1. adsorbate-free Rh(111), surface Rh atom (bonded to 9 Rh, and to C of the adsorbate; level with the adsorbate-free surface's top heavy atom; one of 3 alike) beside reacted AlMe2(OiPr) (split into C4H10AlO (on Rh) and CH3 (on Rh)), coverage 1.01 × 10¹⁴ cm⁻²: r²SCAN ΔSCF on r²SCAN+rVV10 geometries (remark: its lab check passed, but had no case like this; other products may be lower) Rh 3d5/2 binding energy (referenced to the Fermi level, calibrated to one measured line) 306.98 eV, XPS chemical shift of Rh 3d5/2 from the substrate component -0.24 eV, initial-state contribution to the Rh 3d5/2 core-level shift relative to the substrate peak -0.31 eV, final-state term of ΔEB(Rh 3d5/2) relative to the substrate peak 0.07 eV